GGA-PBEsol gives Be$_2$CuInTe$_4$ [I$\bar{4}$2m] (remark: doubtful) a static dielectric constant ε$_0$ of 11.8.